First-principles data

* solid Pb(C11H21Si2)2 (C11H21Si2 has SMILES C[Si](C)(C)c1cc[c-]([Si](C)(C)C)c1), molecular crystal, space group P21/c, 4 formula units per primitive cell: PBE0-D4//rev-vdW-DF2 (remark: the same calculation in rev-vdW-DF2 missed its lab check on differences between like compounds) sublimation energy excluding zero-point and thermal contributions 135.1 kJ/mol, enthalpy of sublimation at 298 K, estimated as the static sublimation energy minus 2RT 130.1 kJ/mol, DFT-D4 dispersion term in the electronic sublimation energy 151.8 kJ/mol
* H interstitial near the interfaces of ZrO₂ on SiO₂ on Si(001), 1.6 Å into the amorphous ZrO2 from interface 3, the second interface of SiO2 with ZrO2, bonded to 1 O at charge +1, bonded to 2 Zr at charge -1, Fermi level at the VBM of Si, against H2 molecules: HISS (remark: one site in one model; not checked against measurements) defect formation energy E_f for q = +1 -0.17 eV
* ZnMgSe₂ (space group P-4m2), substitutional Cu impurity at the Mg site (Cu_Mg), atomically ordered alloy: HSE06 (remark: this method missed its lab check on levels) ZPL position for electron capture by a center of charge 0 1.84 eV, relaxation energy E_rel (electron capture, initial charge 0) 0.25 eV, mean phonon energy E_ph for capture of an electron by the 0 charge state 28 meV, Huang–Rhys factor S (lower bound, electron capture, q = 0) 8.9, classical nonradiative multiphonon (NMP) barrier for electron capture in charge state 0 2.53 eV, PL band maximum ħω_max for radiative capture of a CBM electron in charge state 0 1.59 eV
* hydroxylated m-HfO₂(-111) with 2.3 terminal and 2.3 bridging OH per nm², reaction O-H* + O-SiH(NMe2)2* → (O)2SiH(NMe2)* + HNMe2 (later ligand exchange; following O-H* + SiH(NMe2)3 → O-SiH(NMe2)2* + HNMe2; the grafted Si is bonded to one O of the surface), 1.31 nm² surface cell: r²SCAN+rVV10 (remark: other bonds change too) length of the new silicon–oxygen bond in the reaction product 1.65 Å
* near-interfacial O_i defect in the SiO₂-on-4H-SiC(11-20) structure, 3.5 Å into the amorphous SiO2 from interface 1, bonded to 1 O + 1 Si at charge +1, bonded to 2 Si at charge -2, Fermi level at the VBM of 4H-SiC, against O2 molecules: HSE06 (remark: one site in one model; not converged with the cell's size; its depth differs with its charge; not checked against measurements) defect formation energy E_f for q = -2 3.71 eV
* wurtzite AlN (space group P63mc), Y on Al's site next to Zr on Al's site, charge 0, spin 1/2, about Cs symmetry, nucleus: Al with 4 N at 1.84 to 1.90 Å, 5.59 Å from the atom with the most spin, mean of 2 alike: PBEsol on HSE06 geometries (remark: rough, as it's sensitive to the k-mesh; the isotropic part lacks core polarization) isotropic hyperfine parameter a for ²⁷Al 6.12 MHz, b(²⁷Al) = (A_∥ − A_iso)/2 0.27 MHz
* HfSiO4 (space group I41/amd), La on Hf's site next to a vacancy of O, charge +2, spin 1/2, about C1 symmetry: DD-PBE0 on HSE06 geometries (remark: the defect's images may have set the spin's place) total spin population on the Hf atoms -0.02 electrons, total spin population on the La atoms 0.00 electrons, total spin population on the O atoms 1.03 electrons, total spin population on the Si atoms -0.01 electrons
* In-Ga-Zn oxide (amorphous, 10:1:1 metal atomic ratio), Ga atom (bonded to 4 O; 2.77 Å from the defect) at an O vacancy holding two H (charge +2; as one H on metal and a hydroxyl; the missing O was bonded to 2 Ga and 1 Zn; nearest metals Ga at 1.8 Å, Zn at 1.9 Å, Ga at 2.8 Å, Ga at 3.2 Å and In at 3.5 Å): r2SCAN (remark: not checked against measurements; a learned potential made the glass; without the cell's charged background, about 0.2 eV higher per unit of positive charge; with the core hole its sign may differ) initial-state Ga 1s core-level binding energy shift relative to the Ga average in the defect-free film -0.15 eV, initial-state ΔBE(Ga 1s) vs. the same atom without the defect 0.13 eV